DFT results

formula	symmetry	case	functional	lowest direct QP gap from one-shot GW starting from HSE06 [eV]	E_g^dir − E_g (HSE06+G0W0) [eV]
Sn2BiNa7O10	#5	start: HSE06	G0W0@HSE06	3.52	0.11
CsCl-type AuCs	-	start: HSE06	G0W0@HSE06	3.03	0.68